Task: estimate the PBEsol result for PdMn7 in Fm-3m.
Answer: net magnetic moment μ 0.13 Bohr magnetons per atom